Calculated properties

1. Ta$_{2}$NbC$_{2}$ [C2/c, No. 15], point defect $\mathrm{N_{i}}$: DFT-r2SCAN binding energy for single-N insertion 2.23 eV, lattice volume expansion due to a single nitrogen interstitial 1.2 Å3, ΔM$_{tot}$ of the cell on adding one N atom 0.00 μB
2. CuScSnS$_{3}$ [Cmc2$_{1}$, No. 36]: HSE06+D3 calculated min. direct gap 2.12 eV, calculated band gap with SOC 1.63 eV, ρ 4.75 g/cm³, energy above the convex hull of competing phases 32 meV per atom
3. Ta$_{5}$N$_{6}$ [P6$_{3}$/mcm, No. 193], (20$\bar{2}$3)-oriented surface: DFT-PBEsol surface energy σ 2.44 J/m2
4. TiNbP [Pnma], no spin: r²SCAN+rVV10 volume per atom 14.9 Å^3/atom
5. Ba$_{8}$ZrW$_{16}$O$_{51}$(TeO$_{3}$)$_{7}$ [Cm, No. 8]: DFT-HSE06 calculated band-gap energy 4.13 eV
6. NaTlS3 [Cm]: r²SCAN+rVV10, without spin-orbit coupling, at 300 K electron DOS mass 0.70 m_0, hole density-of-states effective mass 3.84 m_0
7. NbIr [Pmma, No. 51], (100)-oriented surface: DFT-r2SCAN surface energy σ 2.26 J/m2
8. Sc$_{2}$Nb$_{3}$Ge$_{3}$ [Amm2, No. 38], (100)-oriented surface: r²SCAN+rVV10 surface energy σ 2.07 J/m2